Crystal & Space group & Theory & Compression modulus [GPa] \\
\hline
hexagonal ordered Hf$_{0.25}$Ti$_{0.75}$N & P6$_{3}$/mmc, hexagonal & DFT (r2SCAN) & 286 \\